Calculated properties

Calculations on HfSnO4 [P21/m] with GGA-PBEsol yield a mean electron effective mass of 0.42 m_e.

With GGA-PBE, we obtain for LaBiAl2O6 [R32] (-0.75% (0001) biaxial strain) a mean electron effective mass of 0.33 m_e.

With GFN1-xTB (tight binding), we obtain for a two-dimensional crystal of W2MoS3Se3 (in-plane εxx = εyy = +1%) a mean electron effective mass of 0.51 m_e.

Experiment gives CuI (F-43m) an electron mass of 0.33 m_e (from emission band temperature shift, exciton-electron collision emission). Calculations on zinc-blende CuI with PBEsol+D3(BJ) yield a mean electron effective mass of 0.15 m_e.